Calculated properties

Ag$_2$TaNbTe$_5$ (space group C2/m) by r²SCAN+rVV10 → volumetric mass density 8.15 g/cm^3, energy relative to the most stable decomposition products 51 meV atom⁻¹, atomisation energy per atom 4.08 eV/atom, electronic density of states at the Fermi level N(E$_F$) 0.27 per eV per atom
Al$_2$C (space group P6$_3$/mmc), without spin polarization by r²SCAN+rVV10 → volumetric mass density 2.79 g/cm^3, atomisation energy per atom 5.14 eV/atom
SbTe3 (space group P1) by r²SCAN+rVV10 → volumetric mass density 6.15 g/cm^3, energy relative to the most stable decomposition products 22 meV atom⁻¹, atomisation energy per atom 2.63 eV/atom
Ca$_2$La$_2$O$_5$ (space group C2/m) by r2SCAN meta-GGA → volumetric mass density 5.03 g/cm^3, energy relative to the most stable decomposition products 100 meV atom⁻¹, atomisation energy per atom 6.29 eV/atom